First-principles data

monoclinic PdNiGeSi (Pm), uniaxial ε_[100] = +2.4%, ε_⊥ = 0 | r2SCAN (remark: doubtful: the k-mesh, or the interpolation on it, may be too coarse) | elastic strain energy 5.463 meV per atom | σ (uniaxial, tension positive) 4.608 GPa